Simulation summary

| compound | system | method | remark | log k_b (base 10, backward reaction, s⁻¹) at 250 °C | log10 of the reactive sticking probability at 250 °C |
|---|---|---|---|---|---|
| bare amorphous HfO2 | reaction Ru(tmm)(CO)3 → Ru(tmm)(CO)2* + CO (Ru(tmm)(CO)3 = tricarbonyl(trimethylenemethane)ruthenium), 1.19 nm² cell, gas at 10 Pa | transition-state theory on rev-vdW-DF2//r²SCAN+rVV10 | this method missed its lab check on sticking probabilities; one patch of a glass that a learned potential made | 6.5 | -9.8 |